First-principles data

- Cs2KFe(CN)6 in P21/c: r²SCAN vibrational free energy at 50 K 88 meV/atom, vibrational free energy at 100 K 84 meV/atom, vibrational free energy at 200 K 66 meV/atom, vibrational free energy at 298 K 41 meV/atom, vibrational free energy at 600 K -72 meV/atom, vibrational free energy at 1000 K -273 meV/atom
- BiGeF7 in P21, No. 4: r²SCAN vibrational free energy at 50 K 52 meV/atom, vibrational free energy at 100 K 50 meV/atom, vibrational free energy at 200 K 36 meV/atom, vibrational free energy at 298 K 14 meV/atom, vibrational free energy at 600 K -92 meV/atom, vibrational free energy at 1000 K -289 meV/atom